We ran r2SCANh on tetragonal Cu2SrO2 (I4_1/amd) and found that its calculated band gap is 2.91 eV. Experiment gives it a band gap of 3.3 eV (tetragonal, direct). When tetragonal CdCuF4 (I4/mcm) is calculated with r2SCAN, the calculated band gap is 2.26 eV. When orthorhombic C6H7O2N3 (P2_12_12_1) is calculated with r2SCAN+D4, the calculated band gap is 1.37 eV. We ran HSE06 on trigonal Cd3Te2Se (P3m1) and found that its calculated band gap is 1.14 eV. We ran HSE06 on tetragonal SrTeO4 (I4_1/a) and found that its calculated band gap is 4.34 eV. We ran r2SCAN on tetragonal RuNa4O4 (I4/m) and found that its calculated band gap is 0.67 eV. When Na2Zn2O3 (P43212) is calculated with HSE06, the calculated band gap is 2.94 eV. When tetragonal Al4FeMn3 (P4/mmm) is calculated with r2SCAN, the calculated band gap is 0.00 eV. When tetragonal AlInCdS4 (I-4) is calculated with HSE06, the calculated band gap is 3.22 eV. Experiment gives AlInCdS4 (hexagonal) a band gap of 3.2 eV. When orthorhombic perovskite ZrSrO3 (Pnma) is calculated with DD-r2SCANH with spin-orbit coupling, the calculated band gap is 6.34 eV. We ran HSE06 on rhombohedral IrCaF6 (R-3) and found that its calculated band gap is 2.10 eV. When CsK2AlO3 (C2/m) is calculated with HSE06, the calculated band gap is 4.51 eV.